Calculated properties

r2SCAN gives Nb5W3 in Im-3m a shear elastic modulus of 46 GPa and a modulus of elasticity of 130 GPa.

r2SCAN predicts that Ti3WN4 in Pm-3m has a shear elastic modulus of 173 GPa and a modulus of elasticity of 441 GPa.

r2SCAN gives Li2ZnMnF6 in R3 a shear elastic modulus of 34 GPa and a modulus of elasticity of 89 GPa.

r2SCAN predicts that K2Zn3SiAs4 in C222 has a shear elastic modulus of 16 GPa and a modulus of elasticity of 41 GPa.

r2SCAN+U gives Ni7(PO4)6 in P-1 a shear elastic modulus of 50 GPa and a modulus of elasticity of 130 GPa.

r2SCAN predicts that Ti5CuSb3 in P63/mcm has a shear elastic modulus of 77 GPa and a modulus of elasticity of 192 GPa.

r2SCAN+rVV10 predicts that Ba2LaBiO6 in C2/m has a shear elastic modulus of 43 GPa and a modulus of elasticity of 115 GPa.

r2SCAN gives CeMg2Si2-type BaPd2As2 a shear elastic modulus of 29 GPa and a modulus of elasticity of 76 GPa.